Relaxed structures from a DFT study of Mg on Al's site next to Y on Al's site in AlN (P63mc)

They can include metastable forms and reference structures, such as a clean host or a free molecule. Learned potentials proposed many of the starting structures, and made any amorphous part.

A periodic cell (Al148MgN150Y, net moment 1 μB), relaxed in r2SCAN:
300
Lattice="15.5355 0 0 -7.7677 13.4541 0 0 0 14.9367" pbc="T T T"
Al 0.004 1.797 -0.001
Al 3.105 1.798 0
Al -1.547 4.494 0
Al 1.555 4.482 0
Al 4.657 4.484 -0.001
Al 7.758 4.494 0.001
Al -0.013 7.154 -0.001
Al 6.217 7.164 0.001
Al -6.204 12.56 0
Al -3.133 12.558 -0.001
N 1.545 9.609 1.82
N -0.228 12.68 1.82
N 0.013 1.802 1.901
N 3.102 1.8 1.9
N 6.18 1.837 1.897
N 9.317 1.789 1.909
N 12.48 1.856 1.895
N -1.545 4.49 1.901
N 1.555 4.478 1.9
N 4.657 4.484 1.9
N 7.762 4.489 1.905
N 10.872 4.488 1.903
N -0.023 7.126 1.899
N 3.127 7.126 1.897
N -3.112 7.174 1.902
N 6.215 7.17 1.905
N 9.318 7.175 1.901
N -4.666 9.865 1.902
N -1.553 9.868 1.898
N 4.653 9.866 1.908
N 7.768 9.864 1.903
N -6.206 12.563 1.901
N -3.162 12.564 1.899
N 6.293 12.572 1.895
N 3.461 12.762 1.876
Y 1.623 11.701 2.31
Al 1.557 0.9 2.49
Al 4.648 0.903 2.487
Al 14.003 0.91 2.488
Al 7.713 0.951 2.491
Al 10.934 1.031 2.516
Al 0.004 3.591 2.491
Al 3.106 3.588 2.49
Al 6.203 3.607 2.496
Al 9.314 3.599 2.492
Al 12.442 3.627 2.498
Al -1.566 6.268 2.497
Al 1.552 6.266 2.487
Al 4.671 6.261 2.496
Al 7.769 6.28 2.494
Al 10.869 6.282 2.49
Al -0.028 8.904 2.489
Al 3.125 8.896 2.491
Al -3.112 8.967 2.488
Al 6.22 8.959 2.492
Al 9.321 8.964 2.49
Al 4.805 11.646 2.516
Al -4.677 11.656 2.497
Al -1.626 11.67 2.489
Al 7.808 11.654 2.498
N 1.554 0.897 4.392
N 4.659 0.898 4.39
N 7.763 0.9 4.394
N 10.878 0.911 4.406
N 13.983 0.898 4.393
N -0.001 3.59 4.392
N 3.107 3.589 4.391
N 6.212 3.592 4.396
N 9.32 3.589 4.393
N 12.429 3.595 4.397
N -1.558 6.279 4.397
N 1.553 6.278 4.39
N 4.662 6.276 4.396
N 7.768 6.28 4.393
N 10.872 6.28 4.39
N -3.107 8.97 4.389
N -0.001 8.967 4.392
N 3.107 8.965 4.393
N 6.214 8.969 4.393
N 9.321 8.968 4.39
N -4.663 11.658 4.397
N -1.557 11.662 4.392
N 4.674 11.658 4.406
N 7.774 11.659 4.397
N 1.564 11.667 4.537
Al 0.004 1.797 4.981
Al 3.106 1.795 4.98
Al 6.208 1.798 4.986
Al 9.314 1.798 4.992
Al 12.439 1.805 4.996
Al -1.551 4.488 4.987
Al 1.554 4.485 4.98
Al 4.658 4.484 4.986
Al 7.766 4.487 4.983
Al 10.873 4.489 4.983
Al -3.11 7.177 4.982
Al -0.001 7.173 4.985
Al 3.106 7.17 4.986
Al 6.215 7.174 4.983
Al 9.321 7.176 4.982
Al -4.662 9.865 4.982
Al -1.554 9.867 4.982
Al 1.553 9.856 5.016
Al 4.66 9.859 4.992
Al 7.769 9.864 4.983
Al -6.211 12.559 4.987
Al -3.111 12.559 4.985
Al -0.01 12.563 5.016
Al 3.127 12.57 5.031
Al 6.228 12.562 4.996
N 0.001 1.795 6.879
N 3.106 1.795 6.879
N 6.212 1.796 6.883
N 9.321 1.792 6.891
N 12.429 1.798 6.89
N -1.553 4.485 6.882
N 1.553 4.485 6.879
N 4.659 4.485 6.883
N 7.767 4.486 6.88
N 10.873 4.487 6.88
N -3.11 7.176 6.88
N -0.002 7.174 6.883
N 3.107 7.174 6.883
N 6.214 7.176 6.88
N 9.32 7.176 6.88
N -4.662 9.865 6.88
N -1.553 9.867 6.884
N 1.553 9.853 6.91
N 4.658 9.868 6.891
N 7.768 9.866 6.88
N -6.214 12.559 6.882
N -3.11 12.558 6.883
N -0.012 12.565 6.91
N 3.124 12.568 6.916
N 6.217 12.558 6.89
Al 1.554 0.899 7.47
Al 4.658 0.898 7.47
Al 7.762 0.901 7.485
Al 10.878 0.902 7.495
Al 13.986 0.9 7.474
Al 0.001 3.589 7.47
Al 3.106 3.588 7.47
Al 6.213 3.59 7.471
Al 9.32 3.591 7.471
Al 12.428 3.594 7.473
Al -1.556 6.279 7.47
Al 1.553 6.277 7.47
Al 4.661 6.278 7.471
Al 7.767 6.279 7.471
Al 10.873 6.28 7.471
Al -3.109 8.969 7.469
Al -0.004 8.966 7.482
Al 3.107 8.964 7.485
Al 6.216 8.968 7.471
Al 9.321 8.968 7.471
Al -4.662 11.659 7.47
Al -1.559 11.66 7.482
Al 1.555 11.662 7.469
Al 4.666 11.661 7.495
Al 7.772 11.658 7.473
N 1.553 0.898 9.368
N 4.657 0.899 9.366
N 7.764 0.899 9.379
N 10.875 0.896 9.393
N 13.985 0.9 9.367
N 0 3.588 9.368
N 3.106 3.588 9.368
N 6.213 3.59 9.368
N 9.32 3.593 9.366
N 12.427 3.592 9.367
N -1.557 6.279 9.366
N 1.553 6.276 9.366
N 4.661 6.278 9.368
N 7.767 6.279 9.368
N 10.872 6.279 9.369
N -3.112 8.968 9.366
N -0.003 8.968 9.379
N 3.106 8.966 9.379
N 6.217 8.967 9.366
N 9.32 8.969 9.369
N -4.663 11.659 9.366
N -1.557 11.66 9.379
N 1.556 11.662 9.381
N 4.659 11.662 9.393
N 7.77 11.658 9.367
Al 0.002 1.796 9.961
Al 3.105 1.795 9.959
Al 6.208 1.797 9.959
Al 9.317 1.802 9.958
Al 12.435 1.799 9.958
Al -1.554 4.486 9.957
Al 1.553 4.484 9.959
Al 4.659 4.485 9.957
Al 7.766 4.487 9.959
Al 10.873 4.486 9.961
Al -3.11 7.175 9.958
Al -0.002 7.17 9.956
Al 3.106 7.17 9.959
Al 6.214 7.175 9.959
Al 9.32 7.176 9.96
Al -4.663 9.866 9.958
Al -1.56 9.863 9.957
Al 1.552 9.868 9.968
Al 4.664 9.86 9.958
Al 7.767 9.865 9.961
Al -6.214 12.558 9.957
Al -3.113 12.56 9.956
Al 0 12.556 9.968
Al 3.102 12.555 9.997
Al 6.221 12.561 9.958
N 9.31 1.809 11.844
N 12.443 1.805 11.846
N -0.002 7.164 11.849
N -1.565 9.861 11.85
N 4.667 9.85 11.844
N -3.119 12.562 11.849
N 6.231 12.566 11.846
N 0.003 1.797 11.858
N 3.105 1.796 11.857
N 6.204 1.799 11.854
N -1.551 4.486 11.852
N 1.553 4.483 11.857
N 4.658 4.484 11.854
N 7.764 4.488 11.855
N 10.873 4.486 11.859
N -3.11 7.174 11.856
N 3.105 7.166 11.854
N 6.214 7.172 11.855
N 9.319 7.175 11.859
N -4.664 9.866 11.856
N 1.548 9.861 11.872
N 7.767 9.865 11.859
N -6.212 12.56 11.852
N -0.008 12.557 11.872
N 3.1 12.554 11.926
Al 1.554 0.897 12.447
Al 4.656 0.898 12.446
Al 7.763 0.91 12.434
Al 10.875 0.94 12.44
Al 13.985 0.9 12.447
Al 0 3.589 12.447
Al 3.106 3.588 12.446
Al 6.211 3.591 12.445
Al 12.432 3.596 12.447
Al -1.557 6.276 12.444
Al 1.551 6.275 12.446
Al 4.661 6.275 12.445
Al 7.766 6.278 12.448
Al 10.872 6.279 12.449
Al -3.114 8.966 12.448
Al -0.017 8.954 12.431
Al 3.116 8.96 12.434
Al 9.32 8.968 12.449
Al 4.697 11.64 12.44
Al -4.665 11.66 12.444
Al -1.576 11.655 12.431
Al 7.775 11.661 12.447
Al 9.316 3.595 12.453
Al 6.217 8.962 12.452
Al 1.524 11.644 12.503
N 1.556 0.899 14.348
N 4.655 0.899 14.348
N 7.758 0.925 14.326
N 13.987 0.901 14.349
N 10.88 1.075 14.298
N 0.002 3.59 14.348
N 3.106 3.588 14.346
N 6.208 3.597 14.343
N 12.443 3.624 14.343
N -1.562 6.275 14.341
N 1.552 6.275 14.348
N 4.664 6.271 14.343
N 7.767 6.279 14.348
N 10.871 6.282 14.348
N -0.043 8.925 14.318
N 3.126 8.948 14.326
N -3.119 8.964 14.348
N 9.322 8.966 14.348
N -1.614 11.647 14.319
N 4.816 11.578 14.298
N -4.669 11.656 14.341
N 7.806 11.656 14.343
N 9.305 3.618 14.352
N 6.232 8.941 14.352
N 1.432 11.591 14.424
Mg 3.164 12.591 14.74
Al 6.204 1.808 14.933
Al 9.317 1.821 14.924
Al 12.441 1.833 14.923
Al 10.874 4.49 14.932
Al -3.111 7.173 14.935
Al 3.113 7.161 14.933
Al 9.319 7.175 14.935
Al 1.527 9.774 14.88
Al -4.666 9.866 14.935
Al -1.564 9.861 14.924
Al 4.681 9.851 14.924
Al 7.771 9.865 14.932
Al -0.094 12.582 14.88
Al 6.253 12.55 14.923

A periodic cell (Al148MgN150Y, charge -1), relaxed in r2SCAN:
300
Lattice="15.5355 0 0 -7.7677 13.4541 0 0 0 14.9367" pbc="T T T"
Al -0.004 1.792 0.002
Al 3.103 1.797 0.002
Al -1.551 4.488 0.003
Al 1.553 4.48 0.002
Al 4.659 4.484 0.001
Al 7.761 4.493 0.003
Al -3.109 7.173 -0.001
Al -0.012 7.154 -0.001
Al 6.217 7.166 0.003
Al 9.32 7.175 -0.001
Al -4.664 9.867 -0.001
Al -6.21 12.558 0.003
Al -3.132 12.559 -0.001
N 1.556 9.563 1.803
N -0.262 12.712 1.803
N 0.006 1.798 1.902
N 3.097 1.8 1.901
N 6.173 1.849 1.898
N 9.315 1.797 1.907
N 12.465 1.85 1.902
N -1.55 4.486 1.903
N 1.553 4.474 1.901
N 4.657 4.483 1.901
N 7.765 4.492 1.906
N 10.874 4.492 1.903
N -0.027 7.114 1.899
N 3.134 7.113 1.898
N -3.11 7.176 1.903
N 6.219 7.17 1.906
N 9.321 7.176 1.901
N -4.662 9.865 1.903
N -1.545 9.872 1.899
N 4.66 9.86 1.907
N 7.773 9.863 1.903
N -6.212 12.56 1.903
N -3.175 12.566 1.899
N 6.281 12.561 1.902
N 3.338 12.691 1.944
Y 1.543 11.655 2.373
Al 1.551 0.897 2.489
Al 4.648 0.906 2.484
Al 13.985 0.899 2.482
Al 7.714 0.958 2.481
Al 10.927 0.951 2.497
Al -0.002 3.586 2.489
Al 3.106 3.588 2.49
Al 6.205 3.611 2.496
Al 9.32 3.591 2.489
Al 12.436 3.609 2.495
Al -1.568 6.26 2.497
Al 1.554 6.264 2.484
Al 4.675 6.26 2.496
Al 7.772 6.281 2.493
Al 10.872 6.281 2.49
Al -0.018 8.891 2.481
Al 3.133 8.893 2.481
Al -3.106 8.971 2.486
Al 6.216 8.967 2.489
Al 9.321 8.966 2.49
Al -4.685 11.657 2.497
Al -1.631 11.684 2.481
Al 4.733 11.679 2.497
Al 7.789 11.657 2.495
N 1.554 0.897 4.392
N 4.659 0.899 4.39
N 7.763 0.902 4.393
N 10.88 0.922 4.414
N 13.983 0.898 4.393
N 0 3.589 4.392
N 3.108 3.589 4.392
N 6.213 3.594 4.397
N 9.32 3.594 4.393
N 12.431 3.599 4.398
N -1.557 6.279 4.398
N 1.554 6.277 4.39
N 4.665 6.275 4.397
N 7.771 6.281 4.394
N 10.874 6.282 4.391
N -3.105 8.971 4.389
N 0.002 8.965 4.39
N 3.108 8.964 4.393
N 6.218 8.966 4.393
N 9.324 8.968 4.391
N -4.663 11.658 4.398
N -1.557 11.665 4.39
N 4.684 11.653 4.414
N 7.779 11.657 4.398
N 1.551 11.659 4.599
Al 0 1.794 4.977
Al 3.106 1.795 4.978
Al 6.211 1.799 4.982
Al 9.321 1.797 4.984
Al 12.434 1.804 4.988
Al -1.552 4.486 4.985
Al 1.553 4.484 4.978
Al 4.659 4.485 4.986
Al 7.769 4.488 4.981
Al 10.874 4.488 4.98
Al -3.108 7.178 4.98
Al 0 7.172 4.982
Al 3.109 7.171 4.982
Al 6.217 7.176 4.981
Al 9.322 7.177 4.981
Al 1.556 9.847 5.031
Al -4.66 9.865 4.98
Al -1.549 9.87 4.977
Al 4.663 9.866 4.984
Al 7.77 9.865 4.98
Al -6.212 12.559 4.985
Al -3.111 12.56 4.982
Al -0.016 12.57 5.031
Al 3.132 12.572 5.006
Al 6.225 12.558 4.988
N 0.003 1.796 6.877
N 3.106 1.795 6.878
N 6.211 1.799 6.882
N 9.318 1.796 6.889
N 12.434 1.801 6.888
N -1.551 4.486 6.882
N 1.554 4.484 6.878
N 4.659 4.484 6.883
N 7.767 4.487 6.88
N 10.875 4.488 6.879
N -3.108 7.177 6.88
N -0.001 7.173 6.882
N 3.109 7.171 6.882
N 6.216 7.174 6.88
N 9.322 7.176 6.881
N 1.554 9.842 6.92
N -4.661 9.866 6.88
N -1.552 9.868 6.882
N 4.66 9.864 6.889
N 7.77 9.865 6.879
N -6.212 12.559 6.882
N -3.111 12.558 6.882
N -0.021 12.57 6.92
N 3.129 12.57 6.908
N 6.223 12.559 6.888
Al 1.559 11.664 7.45
Al 1.553 0.899 7.469
Al 4.659 0.899 7.469
Al 7.763 0.906 7.486
Al 10.88 0.902 7.482
Al 13.985 0.9 7.469
Al 0.001 3.587 7.469
Al 3.106 3.588 7.47
Al 6.214 3.591 7.47
Al 9.321 3.591 7.469
Al 12.429 3.592 7.47
Al -1.555 6.278 7.469
Al 1.554 6.277 7.469
Al 4.663 6.278 7.47
Al 7.769 6.28 7.47
Al 10.874 6.28 7.471
Al -3.107 8.97 7.468
Al -0.004 8.964 7.485
Al 3.112 8.962 7.486
Al 6.216 8.969 7.469
Al 9.321 8.969 7.471
Al -4.662 11.66 7.469
Al -1.561 11.661 7.485
Al 4.667 11.663 7.482
Al 7.771 11.659 7.47
N 1.553 0.898 9.367
N 4.657 0.899 9.365
N 7.763 0.901 9.378
N 10.875 0.898 9.381
N 13.986 0.9 9.362
N 0 3.588 9.367
N 3.106 3.588 9.368
N 6.214 3.59 9.367
N 9.321 3.595 9.363
N 12.427 3.593 9.365
N -1.556 6.278 9.366
N 1.553 6.275 9.365
N 4.662 6.278 9.367
N 7.769 6.28 9.368
N 10.874 6.28 9.369
N -3.111 8.968 9.365
N -0.005 8.966 9.38
N 3.108 8.964 9.378
N 6.219 8.967 9.363
N 9.321 8.969 9.369
N -4.663 11.659 9.366
N -1.559 11.659 9.38
N 1.555 11.662 9.366
N 4.661 11.661 9.381
N 7.771 11.658 9.365
Al -0.001 1.794 9.961
Al 3.105 1.794 9.96
Al 6.209 1.797 9.959
Al 9.321 1.8 9.955
Al 12.433 1.796 9.955
Al -1.554 4.484 9.957
Al 1.552 4.483 9.96
Al 4.66 4.485 9.957
Al 7.768 4.486 9.958
Al 10.874 4.485 9.96
Al -3.109 7.175 9.959
Al -0.001 7.17 9.957
Al 3.107 7.171 9.959
Al 6.215 7.176 9.958
Al 9.321 7.176 9.96
Al -4.662 9.866 9.959
Al -1.559 9.864 9.959
Al 1.554 9.872 9.963
Al 4.665 9.863 9.955
Al 7.767 9.866 9.96
Al -6.216 12.558 9.957
Al -3.113 12.56 9.957
Al 0.005 12.555 9.963
Al 3.102 12.555 9.985
Al 6.218 12.561 9.955
N 9.312 1.809 11.837
N 12.442 1.803 11.84
N -0.002 7.163 11.849
N -1.564 9.861 11.849
N 4.668 9.852 11.837
N -3.12 12.563 11.849
N 6.228 12.565 11.84
N 0.002 1.796 11.858
N 3.104 1.795 11.857
N 6.203 1.8 11.851
N -1.552 4.485 11.852
N 1.553 4.482 11.857
N 4.658 4.484 11.854
N 7.765 4.488 11.854
N 10.874 4.486 11.858
N -3.109 7.174 11.857
N 3.106 7.164 11.851
N 6.215 7.172 11.854
N 9.32 7.176 11.859
N -4.663 9.866 11.857
N 1.55 9.862 11.865
N 7.768 9.865 11.858
N -6.214 12.559 11.852
N -0.006 12.558 11.865
N 3.1 12.554 11.899
Al 1.551 0.896 12.449
Al 4.657 0.898 12.448
Al 7.767 0.91 12.431
Al 10.875 0.928 12.45
Al 13.979 0.896 12.449
Al -0.002 3.587 12.449
Al 3.106 3.588 12.447
Al 6.213 3.591 12.446
Al 12.43 3.588 12.45
Al -1.556 6.274 12.446
Al 1.553 6.276 12.448
Al 4.662 6.276 12.446
Al 7.766 6.278 12.45
Al -0.012 8.957 12.431
Al 3.118 8.963 12.431
Al 4.687 11.645 12.45
Al -4.666 11.661 12.446
Al -1.57 11.657 12.431
Al 7.768 11.662 12.45
Al 9.318 3.59 12.454
Al 10.873 6.277 12.45
Al -3.112 8.967 12.45
Al 6.214 8.966 12.454
Al 9.319 8.97 12.45
Al 1.536 11.65 12.51
N 1.554 0.899 14.348
N 4.655 0.901 14.348
N 7.757 0.931 14.317
N 13.984 0.899 14.349
N 10.876 1.062 14.291
N 0.001 3.588 14.348
N 3.106 3.588 14.347
N 6.209 3.598 14.342
N 12.442 3.619 14.343
N -1.562 6.272 14.341
N 1.553 6.272 14.348
N 4.666 6.269 14.342
N 7.768 6.279 14.348
N 10.873 6.283 14.348
N -0.041 8.923 14.315
N 3.131 8.944 14.317
N -3.117 8.964 14.349
N 9.323 8.966 14.348
N -1.615 11.649 14.315
N 4.803 11.58 14.291
N -4.671 11.657 14.341
N 7.801 11.657 14.343
N 9.305 3.619 14.351
N 6.233 8.941 14.351
N 1.428 11.588 14.412
Al 6.208 1.807 14.934
Al 9.325 1.813 14.926
Al 12.425 1.82 14.932
Al 10.875 4.486 14.934
Al 3.115 7.164 14.934
Al 1.535 9.778 14.882
Al -1.557 9.865 14.922
Al 4.679 9.861 14.926
Al 7.768 9.866 14.934
Al 6.235 12.542 14.932
Al -0.086 12.586 14.882
Mg 3.169 12.594 14.86

A periodic cell (Al148MgN150Y, charge +1, net moment 2 μB), relaxed in HSEsol:
300
Lattice="15.4668 0 0 -7.7334 13.3947 0 0 0 14.8366" pbc="T T T"
Al 0.014 1.803 -0.001
Al 1.549 4.463 -0.001
Al 7.722 4.473 -0.001
Al -0.015 7.122 -0.001
Al 6.187 7.123 0.002
Al 4.643 9.736 0.024
Al 7.743 9.818 0.002
Al -6.166 12.51 0
Al 6.285 12.544 0.019
N 1.542 9.595 1.822
N -0.207 12.611 1.815
N 3.508 12.709 1.789
N 0.013 1.794 1.889
N 3.089 1.791 1.888
N 6.155 1.826 1.883
N 9.279 1.769 1.892
N 12.425 1.835 1.881
N -1.538 4.468 1.89
N 1.549 4.46 1.888
N 4.637 4.464 1.887
N 7.728 4.467 1.892
N 10.824 4.462 1.89
N -3.099 7.14 1.89
N -0.02 7.101 1.889
N 3.112 7.098 1.887
N 6.186 7.141 1.892
N 9.276 7.142 1.889
N -4.647 9.821 1.89
N -1.548 9.822 1.886
N 4.63 9.823 1.905
N 7.73 9.822 1.895
N -6.18 12.507 1.888
N -3.143 12.506 1.887
N 6.266 12.52 1.891
Y 1.647 11.677 2.277
Al 1.554 0.898 2.475
Al 4.629 0.897 2.469
Al 7.675 0.942 2.475
Al 13.948 0.915 2.487
Al 10.882 1.034 2.502
Al 0.006 3.578 2.475
Al 3.093 3.572 2.473
Al 6.175 3.589 2.478
Al 9.272 3.58 2.472
Al 12.387 3.612 2.481
Al -1.559 6.242 2.48
Al 1.543 6.239 2.472
Al 4.648 6.231 2.481
Al 7.736 6.25 2.476
Al 10.821 6.252 2.471
Al -3.099 8.926 2.47
Al -0.028 8.872 2.475
Al 3.099 8.854 2.49
Al 6.198 8.912 2.488
Al 9.282 8.922 2.475
Al -4.652 11.603 2.481
Al -1.613 11.613 2.473
Al 4.808 11.581 2.526
Al 7.785 11.599 2.493
N 1.547 0.892 4.364
N 4.639 0.892 4.361
N 7.73 0.894 4.364
N 10.832 0.896 4.37
N 13.921 0.892 4.373
N 0 3.573 4.364
N 3.094 3.572 4.363
N 6.185 3.574 4.367
N 9.279 3.568 4.362
N 12.374 3.574 4.367
N -1.551 6.25 4.368
N 4.642 6.249 4.369
N 10.824 6.25 4.361
N 1.546 6.251 4.364
N 7.733 6.251 4.364
N -3.095 8.929 4.361
N -0.001 8.928 4.366
N 3.095 8.926 4.374
N 6.184 8.93 4.372
N 9.278 8.928 4.363
N -4.643 11.606 4.368
N -1.549 11.609 4.364
N 4.654 11.606 4.385
N 7.737 11.607 4.375
N 1.564 11.618 4.485
Al 3.094 1.787 4.946
Al 1.548 4.465 4.946
Al 7.731 4.465 4.947
Al 10.824 4.468 4.947
Al -3.097 7.144 4.946
Al 9.28 7.142 4.948
Al -4.64 9.82 4.948
Al -1.548 9.822 4.948
Al 0.008 1.791 4.951
Al 6.18 1.789 4.951
Al 9.272 1.787 4.958
Al 12.383 1.795 4.966
Al -1.544 4.468 4.952
Al 4.638 4.463 4.952
Al -0.002 7.14 4.951
Al 3.092 7.134 4.956
Al 6.187 7.138 4.953
Al 1.543 9.815 4.978
Al 4.638 9.812 4.972
Al 7.737 9.818 4.956
Al -6.18 12.505 4.956
Al -3.096 12.503 4.95
Al -0.009 12.505 4.975
Al 3.112 12.511 5.008
Al 6.203 12.508 4.977
N 0.002 1.787 6.837
N 3.093 1.787 6.834
N 6.186 1.788 6.838
N 9.282 1.783 6.847
N 12.373 1.788 6.849
N -1.546 4.465 6.837
N 1.547 4.465 6.834
N 4.639 4.465 6.838
N 7.733 4.465 6.835
N 10.825 4.466 6.833
N -3.096 7.144 6.834
N -0.001 7.143 6.839
N 3.094 7.142 6.843
N 6.186 7.144 6.839
N 9.279 7.144 6.836
N -4.642 9.822 6.835
N -1.547 9.823 6.839
N 7.733 9.822 6.841
N -6.187 12.503 6.841
N -3.095 12.502 6.838
N 1.546 9.813 6.864
N 4.638 9.826 6.86
N -0.009 12.507 6.861
N 3.11 12.511 6.881
N 6.188 12.501 6.859
Al 1.549 0.896 7.42
Al 4.638 0.894 7.418
Al 7.727 0.896 7.431
Al 10.828 0.901 7.448
Al 13.926 0.9 7.424
Al 0.001 3.574 7.419
Al 3.092 3.572 7.418
Al 6.186 3.573 7.419
Al 9.279 3.576 7.418
Al 12.373 3.581 7.42
Al 1.545 6.248 7.419
Al 4.64 6.248 7.421
Al 7.734 6.25 7.419
Al -1.55 6.252 7.416
Al 10.825 6.252 7.419
Al -3.096 8.928 7.417
Al -0.005 8.925 7.429
Al 3.089 8.922 7.434
Al 6.191 8.925 7.423
Al 9.282 8.927 7.421
Al -4.64 11.607 7.418
Al -1.553 11.608 7.428
Al 1.545 11.609 7.422
Al 7.742 11.606 7.425
Al 4.645 11.61 7.455
N 1.547 0.895 9.308
N 4.637 0.895 9.305
N 7.729 0.894 9.317
N 10.827 0.894 9.339
N 13.926 0.899 9.308
N 0 3.574 9.307
N 3.092 3.572 9.307
N 6.186 3.574 9.307
N 9.279 3.579 9.303
N 12.372 3.579 9.305
N 1.545 6.249 9.306
N -1.55 6.252 9.304
N 4.64 6.25 9.309
N 7.733 6.252 9.308
N 10.824 6.252 9.307
N -3.098 8.928 9.304
N -0.004 8.928 9.317
N 3.09 8.926 9.322
N 6.19 8.927 9.311
N 9.279 8.928 9.309
N -4.642 11.607 9.306
N -1.551 11.608 9.316
N 1.547 11.611 9.326
N 7.738 11.606 9.312
N 4.636 11.613 9.354
Al 0.006 1.792 9.891
Al 3.094 1.788 9.89
Al 6.18 1.789 9.889
Al 9.27 1.799 9.885
Al 12.383 1.798 9.885
Al -1.546 4.469 9.886
Al 1.547 4.464 9.889
Al 4.639 4.464 9.888
Al 7.731 4.467 9.888
Al 10.825 4.468 9.89
Al -3.096 7.144 9.888
Al -0.003 7.138 9.885
Al 3.09 7.134 9.89
Al 6.187 7.139 9.889
Al 9.28 7.143 9.89
Al -4.641 9.821 9.888
Al -1.555 9.819 9.886
Al 1.54 9.822 9.898
Al 4.642 9.807 9.879
Al 7.737 9.82 9.89
Al -6.181 12.505 9.887
Al -3.099 12.505 9.885
Al -0.006 12.502 9.898
Al 3.077 12.506 9.922
Al 6.203 12.512 9.878
N 0.006 1.791 11.781
N 3.093 1.788 11.779
N 6.177 1.791 11.775
N 9.265 1.805 11.763
N 12.394 1.803 11.763
N -1.542 4.469 11.773
N 1.548 4.464 11.778
N 4.638 4.465 11.777
N 7.729 4.47 11.777
N 10.825 4.467 11.78
N -3.097 7.143 11.777
N -0.002 7.133 11.77
N 3.092 7.135 11.777
N 6.185 7.141 11.78
N 9.278 7.144 11.781
N -4.644 9.822 11.778
N -1.558 9.818 11.771
N 1.541 9.816 11.796
N 4.644 9.805 11.77
N 7.732 9.823 11.782
N -6.184 12.506 11.776
N -3.105 12.507 11.77
N -0.01 12.502 11.795
N 6.206 12.514 11.77
N 3.08 12.505 11.867
Al 7.727 0.907 12.347
Al 10.828 0.961 12.336
Al -0.021 8.912 12.346
Al 3.093 8.914 12.347
Al -1.572 11.602 12.344
Al 4.668 11.597 12.253
Al 1.551 0.896 12.36
Al 4.636 0.894 12.359
Al 13.928 0.908 12.355
Al 0.002 3.578 12.359
Al 3.093 3.573 12.36
Al 6.183 3.575 12.358
Al 9.274 3.584 12.364
Al 12.379 3.588 12.359
Al 1.542 6.246 12.359
Al 4.639 6.245 12.358
Al -1.55 6.25 12.357
Al 7.733 6.251 12.36
Al 10.825 6.253 12.362
Al -3.101 8.926 12.361
Al 6.195 8.92 12.356
Al 9.281 8.928 12.362
Al -4.642 11.608 12.356
Al 1.501 11.585 12.412
Al 7.749 11.607 12.35
N 7.728 0.917 14.231
N 10.845 1.079 14.188
N 6.182 3.58 14.247
N 12.391 3.613 14.247
N 4.642 6.246 14.249
N -1.555 6.25 14.246
N -0.042 8.888 14.226
N 3.105 8.908 14.234
N 4.875 11.482 14.172
N -4.65 11.603 14.244
N -1.602 11.593 14.224
N 7.762 11.602 14.242
N 1.548 0.895 14.253
N 4.636 0.893 14.252
N 13.927 0.904 14.252
N 0.003 3.578 14.251
N 3.093 3.573 14.251
N 9.266 3.6 14.256
N 1.542 6.247 14.252
N 7.732 6.256 14.251
N 10.822 6.255 14.253
N -3.107 8.924 14.252
N 6.2 8.916 14.253
N 9.277 8.928 14.253
N 1.442 11.539 14.332
Mg 3.132 12.558 14.571
Al 3.095 1.791 14.835
Al 6.177 1.799 14.829
Al 9.274 1.813 14.82
Al 12.392 1.838 14.82
Al -1.537 4.48 14.835
Al 4.637 4.462 14.834
Al 10.827 4.472 14.83
Al -3.097 7.141 14.833
Al 3.092 7.118 14.834
Al 9.28 7.143 14.834
Al 1.511 9.727 14.79
Al -4.644 9.821 14.834
Al -1.56 9.816 14.825
Al -3.117 12.503 14.834
Al -0.095 12.525 14.781
